Calculated properties

We ran optB86b-vdW on r²SCAN geometries on Nb$_{i}$ diffusion in ZrB$_2$ in P6/mmm, No. 191 (remark: not checked against measurements; may not be converged with the cell's size) and found that its dissolution energy of Nb at the rate-limiting saddle point (reference: bulk niobium) is 14.43 eV. We ran r2SCAN on Mn$_{i}$ diffusion in W in Pm-3n, No. 223 (remark: not checked against measurements) and found that its dissolution energy of Mn at the rate-limiting saddle point (reference: bulk manganese) is 6.29 eV. When Pt$_{i}$ diffusion in TaN in P-62m, No. 189 is calculated with optB86b-vdW on r²SCAN geometries (remark: not checked against measurements; may not be converged with the cell's size), the dissolution energy of Pt at the rate-limiting saddle point (reference: bulk platinum) is 10.56 eV. We ran r2SCAN on Ga$_{i}$ diffusion in WSi$_2$ in I4/mmm, No. 139 (remark: not checked against measurements; may not be converged with the cell's size; a lower, disordered structure isn't counted) and found that its dissolution energy of Ga at the rate-limiting saddle point (reference: bulk gallium) is 6.85 eV. We ran PBEsol on r²SCAN geometries on Rh migration by the interstitial mechanism in Nb in Im-3m (remark: not checked against measurements) and found that its dissolution energy of Rh at the rate-limiting saddle point (reference: bulk rhodium) is 2.44 eV. When W$_{i}$ diffusion in HfB$_2$ in P6/mmm, No. 191 is calculated with PBEsol on r²SCAN geometries (remark: not checked against measurements; may not be converged with the cell's size; a lower path may be missing), the dissolution energy of W at the rate-limiting saddle point (reference: bulk tungsten) is 15.97 eV. When Be$_{i}$ diffusion in Ta in P4$_2$/mnm, No. 136 is calculated with r2SCAN (remark: not checked against measurements), the dissolution energy of Be at the rate-limiting saddle point (reference: bulk beryllium) is 2.34 eV.